First-principles data

Within evGW0 from r2SCAN, monoclinic Cd₂P₂O₇ (cadmium pyrophosphate) (space group C2/m, monoclinic) is found to have a lowest direct quasiparticle bandgap at the evGW₀ level of 6.97 eV.